Relaxed structures from a DFT study of interstitial Cu at the In core of the perfect 60° dislocation in InP (F-43m)

They can include metastable forms and reference structures, such as a clean host or a free molecule. Learned potentials proposed many of the starting structures, and made any amorphous part.

The defect in the dipole's cell (CuIn288P288, charge +1), relaxed in r2SCAN:
577
Lattice="19.6787 -20.5315 -0.9592 23.5939 20.5315 0.4259 0 0 16.707" pbc="T T T"
P 23.933 -3.85 -0.062
In 19.05 -2.978 -0.068
In 26.343 -2.997 -0.055
P 16.71 -3.883 0.039
P 21.712 -7.258 0.124
P 29.091 -7.192 0.137
In 24.117 -6.413 0.091
P 31.576 -3.572 0.093
P 21.517 -17.533 0.21
In 23.975 -16.657 0.203
P 24.138 -14.09 0.223
In 26.584 -13.259 0.227
P 26.643 -10.671 0.191
In 21.779 -9.818 0.2
In 29.078 -9.808 0.215
In 16.91 -6.42 0.207
In 31.517 -6.231 0.192
P 11.42 -0.63 0.238
In 16.814 -16.68 0.27
P 16.951 -14.127 0.339
In 19.347 -13.241 0.263
P 19.38 -10.685 0.261
In 14.629 -9.846 0.397
P 14.553 -7.318 0.409
In 34.202 -2.897 0.409
P 12.248 -10.712 0.534
In 12.062 -3.082 0.455
In 9.83 -6.611 0.641
P 42.139 -0.467 0.583
In 37.477 0.436 0.616
P 35.003 -0.419 0.694
P 7.413 -7.327 0.766
P 9.802 -4.125 0.802
P 38.008 2.955 0.768
In 5.355 -2.929 0.931
In 33.457 4.064 0.936
In 35.868 7.306 0.888
P 33.45 6.569 0.998
P 6.037 -0.445 1.141
In 1.319 0.468 1.105
P 31.1 3.173 1.057
In 31.022 10.693 1.103
In 8.57 0.387 1.163
P 9.212 2.9 1.192
In 28.664 7.361 1.165
P 28.624 9.88 1.205
In 11.793 3.605 1.275
In 26.44 3.874 1.338
P 11.773 6.253 1.252
P 26.319 6.419 1.31
In 14.186 7.208 1.316
P 14.208 9.825 1.255
P 21.488 9.811 1.343
In 16.642 10.671 1.322
In 23.884 10.69 1.308
P 23.953 13.245 1.348
P 16.725 13.255 1.326
In 26.344 14.158 1.296
P 16.852 2.952 1.438
P 19.119 6.387 1.381
In 21.52 7.251 1.368
In 19.17 14.092 1.366
P 19.4 16.654 1.435
P 26.542 16.704 1.394
In 21.859 17.546 1.437
P 14.92 -0.559 1.463
P 24.104 2.955 1.46
In 19.254 3.821 1.464
In 17.259 0.401 1.628
P 22.159 -0.467 1.72
P 29.325 -0.425 1.712
In 24.52 0.419 1.707
P 20.28 -3.853 2.041
In 22.661 -2.995 2
In 31.429 0.849 2.026
P 27.679 -3.807 2.069
In 15.501 -3.006 2.109
In 30.12 -2.905 2.118
P 25.374 -7.246 2.191
In 20.488 -6.404 2.206
In 27.796 -6.387 2.208
P 17.939 -17.571 2.349
In 20.359 -16.659 2.304
P 20.524 -14.101 2.346
In 22.942 -13.233 2.312
P 22.992 -10.667 2.289
P 30.277 -10.725 2.316
In 25.413 -9.821 2.272
P 18.11 -7.277 2.295
P 32.729 -7.162 2.305
In 15.808 -13.234 2.438
In 18.191 -9.824 2.354
P 15.808 -10.697 2.475
In 13.366 -6.478 2.511
In 35.201 -6.392 2.452
P 13.221 -3.959 2.521
P 35.39 -3.812 2.504
In 11.058 -9.904 2.638
In 37.909 -2.995 2.568
P 11.017 -7.399 2.711
P 38.568 -0.489 2.696
In 41.02 0.432 2.678
In 34.058 0.678 2.823
In 6.288 -6.434 2.872
In 8.774 -3.171 2.918
In 36.961 3.921 2.869
P 6.372 -3.902 3.001
P 34.567 3.16 2.999
P 37.012 6.447 2.966
In 29.927 4.044 3.15
In 32.275 7.383 3.098
P 2.444 -0.426 3.191
In 4.915 0.466 3.224
P 5.479 2.995 3.249
P 29.885 6.55 3.228
P 32.224 9.891 3.175
P 9.523 -0.73 3.283
In 7.989 3.797 3.276
P 8.104 6.382 3.28
In 10.569 7.184 3.329
In 13.003 10.742 3.329
In 27.447 10.741 3.298
In 13.555 0.256 3.425
P 13.136 2.838 3.385
P 27.659 2.998 3.418
P 15.449 6.368 3.421
In 25.107 7.284 3.39
P 17.86 9.809 3.416
P 25.075 9.829 3.398
In 20.276 10.668 3.428
P 27.482 13.272 3.372
In 22.777 14.117 3.44
In 15.549 3.78 3.495
In 22.878 3.833 3.527
P 22.739 6.39 3.468
In 17.868 7.233 3.455
P 20.362 13.232 3.452
P 23.007 16.671 3.519
In 25.428 17.594 3.494
P 20.505 2.961 3.572
P 18.539 -0.462 3.76
P 25.758 -0.475 3.831
In 20.91 0.417 3.772
In 28.077 0.483 3.759
P 23.932 -3.85 4.115
In 19.05 -2.979 4.109
In 26.342 -2.998 4.12
P 16.71 -3.884 4.216
P 21.712 -7.258 4.3
P 29.091 -7.19 4.314
In 24.117 -6.413 4.267
P 31.574 -3.566 4.272
P 21.517 -17.533 4.387
In 16.814 -16.68 4.447
In 23.976 -16.657 4.38
P 24.138 -14.089 4.4
In 26.585 -13.258 4.404
In 19.347 -13.241 4.439
P 19.38 -10.685 4.438
P 26.643 -10.67 4.368
In 21.779 -9.818 4.376
In 29.078 -9.806 4.392
In 16.908 -6.421 4.384
In 31.516 -6.228 4.369
P 11.419 -0.63 4.414
P 16.951 -14.127 4.515
In 14.625 -9.848 4.575
P 14.551 -7.321 4.586
In 12.063 -3.082 4.631
In 34.203 -2.897 4.586
P 12.243 -10.714 4.712
In 9.832 -6.609 4.817
P 42.139 -0.466 4.761
In 37.482 0.436 4.791
P 7.414 -7.323 4.943
P 35.008 -0.421 4.868
P 38.007 2.956 4.945
P 9.802 -4.124 4.979
In 5.355 -2.928 5.108
In 33.465 4.059 5.107
In 35.859 7.304 5.069
P 31.11 3.154 5.211
P 33.433 6.564 5.178
P 6.037 -0.445 5.318
In 8.57 0.387 5.34
In 1.319 0.468 5.282
In 28.695 7.395 5.3
In 31.028 10.699 5.276
P 9.212 2.9 5.369
P 11.773 6.253 5.429
P 14.207 9.824 5.432
P 28.623 9.902 5.381
In 11.793 3.605 5.451
In 26.411 3.831 5.459
P 26.343 6.41 5.526
In 14.185 7.207 5.494
In 21.502 7.256 5.539
P 21.482 9.815 5.517
In 16.641 10.671 5.499
In 23.872 10.706 5.478
P 16.725 13.255 5.503
P 23.949 13.256 5.522
In 19.17 14.093 5.543
In 26.343 14.16 5.473
P 14.919 -0.561 5.639
P 24.08 2.946 5.633
P 16.852 2.951 5.616
In 19.254 3.82 5.643
P 19.108 6.386 5.554
P 19.4 16.655 5.612
P 26.542 16.705 5.571
In 21.858 17.547 5.615
In 17.258 0.399 5.805
P 22.158 -0.469 5.897
P 29.319 -0.411 5.895
In 24.52 0.413 5.883
P 20.28 -3.853 6.218
P 27.679 -3.803 6.246
In 22.661 -2.996 6.177
In 31.446 0.827 6.187
In 15.499 -3.009 6.286
In 30.118 -2.902 6.3
In 25.414 -9.82 6.449
P 25.375 -7.244 6.368
In 20.488 -6.404 6.383
In 27.797 -6.385 6.385
P 17.939 -17.571 6.526
In 20.359 -16.659 6.481
P 20.525 -14.101 6.522
In 22.942 -13.232 6.489
P 22.992 -10.666 6.466
P 30.278 -10.725 6.493
In 18.191 -9.824 6.53
P 18.11 -7.278 6.472
P 32.73 -7.163 6.48
In 15.809 -13.235 6.613
In 35.201 -6.392 6.629
P 15.808 -10.698 6.651
In 13.361 -6.482 6.688
P 13.219 -3.963 6.698
P 35.391 -3.812 6.682
In 37.909 -2.994 6.745
In 11.049 -9.912 6.816
P 11.012 -7.406 6.889
P 38.567 -0.488 6.875
In 41.02 0.432 6.856
In 6.289 -6.432 7.05
In 34.071 0.677 6.999
In 36.959 3.92 7.047
In 8.774 -3.171 7.095
P 37.013 6.445 7.14
P 6.372 -3.902 7.178
P 34.562 3.161 7.179
In 29.988 3.995 7.323
In 32.273 7.375 7.286
P 2.444 -0.426 7.368
In 4.915 0.466 7.401
P 5.479 2.995 7.426
P 29.829 6.538 7.428
P 32.208 9.881 7.354
P 9.523 -0.73 7.46
In 7.989 3.797 7.453
P 8.104 6.382 7.457
In 10.569 7.184 7.505
In 13.003 10.742 7.505
In 27.446 10.743 7.481
P 27.482 13.274 7.549
In 13.555 0.255 7.602
P 13.136 2.838 7.562
P 27.627 3.058 7.604
Cu 27.524 5.585 7.607
P 15.448 6.367 7.599
P 22.71 6.388 7.635
In 17.867 7.234 7.635
In 25.046 7.331 7.579
P 17.859 9.809 7.594
P 25.065 9.86 7.566
In 20.275 10.67 7.607
P 20.362 13.233 7.629
In 22.776 14.118 7.619
In 15.549 3.779 7.673
In 22.882 3.835 7.713
P 23.007 16.671 7.696
In 25.428 17.594 7.671
P 20.509 2.962 7.751
P 18.539 -0.462 7.937
In 20.909 0.417 7.949
P 25.767 -0.454 8.012
In 28.091 0.493 7.957
P 23.939 -3.841 8.292
In 19.049 -2.979 8.286
In 26.349 -2.986 8.299
In 24.121 -6.406 8.444
P 16.709 -3.884 8.393
P 31.576 -3.57 8.446
P 26.643 -10.671 8.544
P 21.716 -7.254 8.477
P 29.091 -7.191 8.49
In 31.517 -6.231 8.545
P 21.517 -17.533 8.564
In 16.814 -16.68 8.623
In 23.976 -16.657 8.556
P 24.138 -14.09 8.576
In 26.585 -13.258 8.581
In 19.348 -13.24 8.616
P 19.381 -10.684 8.614
In 21.781 -9.815 8.553
In 29.078 -9.807 8.569
In 16.908 -6.421 8.56
P 11.419 -0.63 8.591
P 16.951 -14.127 8.69
In 14.625 -9.848 8.75
P 14.55 -7.32 8.762
In 12.063 -3.082 8.808
In 34.204 -2.898 8.763
P 12.242 -10.714 8.888
P 42.139 -0.467 8.938
In 9.832 -6.609 8.996
P 35.005 -0.42 9.05
In 37.48 0.435 8.971
P 7.414 -7.322 9.12
P 38.006 2.956 9.122
P 9.802 -4.124 9.155
In 35.86 7.304 9.241
In 5.355 -2.928 9.286
In 33.461 4.058 9.293
P 31.1 3.174 9.429
P 33.436 6.564 9.359
P 6.037 -0.445 9.495
In 8.57 0.387 9.517
In 1.319 0.468 9.459
P 9.212 2.9 9.546
In 31.029 10.7 9.465
In 11.793 3.605 9.628
P 11.773 6.253 9.606
P 26.33 6.41 9.629
In 28.693 7.408 9.593
P 14.207 9.824 9.609
P 28.621 9.909 9.562
P 19.108 6.386 9.733
In 14.185 7.207 9.671
In 21.502 7.256 9.726
P 21.482 9.815 9.695
In 16.641 10.671 9.677
In 23.871 10.707 9.667
P 16.725 13.255 9.68
P 23.949 13.257 9.701
In 19.17 14.093 9.721
In 26.343 14.16 9.652
P 26.542 16.705 9.748
P 14.92 -0.559 9.816
P 24.078 2.944 9.818
P 16.852 2.952 9.793
In 19.255 3.821 9.822
In 26.413 3.829 9.762
P 19.4 16.655 9.789
In 21.858 17.547 9.793
In 17.259 0.4 9.982
P 22.154 -0.471 10.074
P 29.327 -0.423 10.076
In 24.516 0.409 10.07
P 20.28 -3.853 10.394
P 27.68 -3.805 10.423
In 22.66 -2.998 10.356
In 31.435 0.843 10.391
P 25.375 -7.244 10.544
In 15.501 -3.006 10.463
In 30.122 -2.91 10.475
P 22.992 -10.666 10.642
In 25.413 -9.82 10.625
P 18.109 -7.278 10.648
In 20.488 -6.405 10.559
In 27.797 -6.386 10.562
P 17.939 -17.571 10.703
In 20.359 -16.659 10.658
P 20.524 -14.101 10.698
In 22.942 -13.232 10.665
P 30.278 -10.726 10.67
In 18.191 -9.823 10.706
P 32.73 -7.164 10.657
In 15.808 -13.234 10.788
P 15.808 -10.697 10.827
In 35.202 -6.392 10.806
In 13.365 -6.478 10.865
P 13.221 -3.959 10.875
P 35.391 -3.813 10.859
In 37.909 -2.995 10.922
In 11.057 -9.904 10.995
In 41.02 0.432 11.033
P 11.017 -7.399 11.066
P 38.566 -0.489 11.053
In 6.288 -6.433 11.229
In 34.066 0.681 11.179
In 36.96 3.922 11.224
In 8.775 -3.171 11.272
P 37.012 6.447 11.314
P 6.372 -3.902 11.355
P 34.565 3.163 11.361
P 2.444 -0.427 11.544
In 29.924 4.044 11.523
In 32.275 7.383 11.469
P 32.223 9.891 11.534
P 9.523 -0.73 11.637
In 4.915 0.466 11.578
P 5.479 2.994 11.603
In 7.989 3.797 11.629
P 8.104 6.382 11.634
P 29.885 6.55 11.627
P 13.136 2.838 11.739
In 10.569 7.184 11.683
P 25.073 9.832 11.735
In 13.003 10.741 11.683
In 27.446 10.743 11.674
P 27.482 13.274 11.728
In 13.556 0.256 11.779
P 27.659 3.002 11.818
In 15.549 3.78 11.85
P 15.449 6.368 11.776
P 22.735 6.389 11.805
In 17.868 7.233 11.814
In 25.102 7.289 11.771
P 17.86 9.809 11.771
In 20.276 10.668 11.786
P 20.362 13.232 11.806
In 22.776 14.117 11.799
In 25.428 17.593 11.849
P 20.507 2.961 11.93
In 22.881 3.833 11.904
P 23.007 16.671 11.874
P 18.539 -0.461 12.114
In 20.909 0.417 12.129
In 28.077 0.481 12.127
P 25.758 -0.476 12.189
P 23.932 -3.851 12.469
In 19.05 -2.978 12.463
In 26.343 -2.999 12.477
In 24.117 -6.413 12.621
P 16.71 -3.883 12.569
P 31.576 -3.572 12.625
P 21.517 -17.533 12.74
In 23.975 -16.657 12.733
P 26.643 -10.671 12.721
In 21.779 -9.818 12.729
In 29.078 -9.807 12.745
P 21.712 -7.258 12.654
P 29.091 -7.192 12.667
In 16.91 -6.42 12.737
In 31.517 -6.232 12.723
In 16.814 -16.68 12.8
P 24.138 -14.09 12.753
In 26.584 -13.258 12.758
In 19.347 -13.241 12.792
P 19.379 -10.685 12.79
P 11.42 -0.63 12.768
P 16.951 -14.127 12.866
In 14.628 -9.846 12.928
P 14.553 -7.318 12.939
In 34.203 -2.897 12.94
In 12.062 -3.082 12.985
P 12.248 -10.711 13.066
P 42.139 -0.467 13.116
In 37.477 0.436 13.148
In 9.83 -6.611 13.173
P 35.003 -0.42 13.228
P 7.413 -7.326 13.298
P 9.802 -4.125 13.332
P 38.006 2.956 13.299
In 35.868 7.306 13.422
In 5.355 -2.929 13.462
In 33.456 4.065 13.47
P 33.45 6.57 13.537
In 1.318 0.468 13.636
P 31.099 3.177 13.593
In 31.022 10.693 13.64
P 6.037 -0.445 13.671
In 8.57 0.387 13.694
P 9.212 2.9 13.722
In 28.663 7.362 13.718
P 28.623 9.881 13.74
In 11.793 3.605 13.805
P 11.774 6.253 13.784
P 26.319 6.418 13.834
In 14.187 7.207 13.849
P 14.208 9.824 13.786
In 23.882 10.692 13.839
In 26.344 14.159 13.831
In 26.441 3.872 13.892
P 19.117 6.387 13.908
In 21.518 7.251 13.899
P 21.487 9.811 13.87
In 16.643 10.671 13.855
P 23.953 13.246 13.875
P 16.725 13.255 13.857
In 19.171 14.092 13.898
P 26.542 16.704 13.925
P 14.92 -0.559 13.993
P 16.852 2.952 13.97
P 24.104 2.954 13.995
In 19.255 3.821 14
P 19.401 16.654 13.966
In 21.859 17.546 13.971
P 29.324 -0.425 14.248
In 17.259 0.401 14.159
In 24.52 0.419 14.243
P 22.159 -0.467 14.251
In 22.661 -2.995 14.532
P 20.281 -3.852 14.571
P 27.679 -3.808 14.6
In 15.501 -3.006 14.639
In 31.428 0.851 14.557
P 25.374 -7.246 14.721
In 20.488 -6.404 14.736
In 27.796 -6.388 14.739
In 30.12 -2.905 14.651
In 20.359 -16.659 14.834
In 22.941 -13.233 14.842
P 22.991 -10.667 14.819
P 30.277 -10.726 14.846
In 25.413 -9.822 14.802
P 18.11 -7.277 14.825
P 32.73 -7.165 14.834
P 17.939 -17.571 14.879
P 20.523 -14.101 14.875
In 18.193 -9.823 14.883
In 15.813 -13.234 14.967
P 15.81 -10.697 15.004
In 13.365 -6.478 15.041
In 35.201 -6.392 14.983
P 35.391 -3.812 15.035
P 13.221 -3.959 15.052
In 37.909 -2.994 15.099
In 11.057 -9.904 15.17
P 11.017 -7.399 15.242
P 38.566 -0.488 15.229
In 41.019 0.433 15.209
In 6.287 -6.434 15.404
In 8.774 -3.171 15.449
In 34.056 0.681 15.356
In 36.959 3.921 15.401
P 6.372 -3.903 15.531
P 34.564 3.162 15.534
P 37.019 6.447 15.494
In 32.267 7.38 15.637
P 2.445 -0.427 15.721
In 29.922 4.045 15.692
P 32.224 9.889 15.709
P 9.523 -0.73 15.814
In 4.915 0.466 15.755
P 5.478 2.994 15.779
In 7.989 3.797 15.806
P 8.104 6.382 15.81
P 29.877 6.553 15.781
In 27.446 10.735 15.839
P 13.135 2.839 15.916
In 10.568 7.184 15.859
In 25.11 7.283 15.93
P 17.863 9.809 15.947
P 25.072 9.83 15.92
In 13.003 10.741 15.859
P 27.482 13.268 15.904
In 13.556 0.256 15.955
P 27.652 3.007 15.974
In 15.548 3.78 16.026
P 15.454 6.369 15.953
P 22.737 6.393 15.989
In 17.875 7.233 15.989
In 20.281 10.665 15.961
P 20.364 13.229 15.983
In 22.78 14.109 15.974
P 23.009 16.665 16.05
In 25.428 17.593 16.025
P 20.512 2.963 16.105
In 22.887 3.837 16.069
P 18.54 -0.461 16.29
In 20.91 0.419 16.303
In 28.076 0.491 16.295
P 25.76 -0.475 16.363
